## ScTe [P-6m2, No. 187]
DFT (PBEsol) results
density of states N(E) averaged over approximately EF ± 0.2 eV: 1.313 states/eV per atom
average vF: 2.607 10⁵ m/s
polarization-averaged intraband plasma energy: 3.597 eV
Drude plasma frequency for light polarized in the basal plane: 3.699 eV
c-axis unscreened plasma energy: 3.384 eV
direction-averaged ρλ: 12.04 10⁻¹⁶ Ω m²

## SnMoS4 [Amm2]
r2SCAN+D3(BJ) results
density of states N(E) averaged over approximately EF ± 0.2 eV: 0.309 states/eV per atom

## LuZrTi2P2 [I4mm, No. 107]
DFT (PBEsol) results
density of states N(E) averaged over approximately EF ± 0.2 eV: 0.721 states/eV per atom
Voigt–Reuss–Hill shear modulus: 85.95 GPa
Young's modulus (Voigt–Reuss–Hill average): 213.4 GPa
stiffness matrix element C11: 212.8 GPa
stiffness matrix element C12: 119.9 GPa
stiffness matrix element C13: 73.69 GPa

## Sc2InS [R-3m]
HSE06 hybrid DFT results
density of states N(E) averaged over approximately EF ± 0.2 eV: 0.398 states/eV per atom
average vF: 4.564 10⁵ m/s

## Zn2Al [P-3m1, No. 164]
rSCAN results
remark: doubtful: the k-mesh, or the interpolation on it, may be too coarse
density of states N(E) averaged over approximately EF ± 0.2 eV: 0.212 states/eV per atom

## SnTiSe2Te2 [P2/m, No. 10]
r2SCAN+rVV10 results
density of states N(E) averaged over approximately EF ± 0.2 eV: 0.253 states/eV per atom
Voigt–Reuss–Hill shear modulus: 15.93 GPa
Young's modulus (Voigt–Reuss–Hill average): 40.91 GPa
polycrystalline Poisson's ratio ν (Hill average): 0.284

## TaRu3 [P6_3/mmc, No. 194]
optB88-vdW results
density of states N(E) averaged over approximately EF ± 0.2 eV: 1.279 states/eV per atom

## YRuPdSi2 [I-4m2, No. 119]
DFT (PBEsol) results
density of states N(E) averaged over approximately EF ± 0.2 eV: 0.448 states/eV per atom
Voigt–Reuss–Hill shear modulus: 90.98 GPa
Young's modulus (Voigt–Reuss–Hill average): 229.8 GPa
stiffness matrix element C11: 260.5 GPa
stiffness matrix element C12: 126.6 GPa
stiffness matrix element C13: 101.4 GPa